compound & system & method & result \\
\hline
gaseous WO2F⁻ & singlet, anion of: fluorodioxotungsten & ωB97X-D3(BJ) & W–O interatomic distance (central atom to ligand) 1.729 Å; W-F internuclear distance 1.910 Å; F–W–O valence angle 123 °; angle between two W–O bonds 114 ° \\
gas-phase reaction WCl5 + Si(OH)(NH2)3 → W(OSi(NH2)3)Cl4 + HCl & second reactant: a molecular model of a silanol on nitride; surface modeled: silicon nitride & ωB97X-D3(BJ) & new W–O bond length in the first product 1.77 Å; Mayer's bond order for the new tungsten-oxygen bond in the first-listed product 1.38; partial atomic charge (Hirshfeld) on W in product 1 0.59 e; length of the newly formed H–Cl bond in the second product 1.28 Å; MBO(H–Cl) for the new bond in the second product 0.99 \\